Simulation summary

Mg₂Pt₁₀As₃P [C2], using the Mg₂Ni₁₀As₃P cell parameters; HSEsol; density of states N(E) averaged over approximately EF ± 0.4 eV: 0.262 states/eV per atom